Simulation summary

## MnPt6Cu (space group Fm-3m, No. 225)
DFT (r2SCAN) results
magnetisation: 0.00 T
size of the spin polarisation at Fermi level: 0.00 %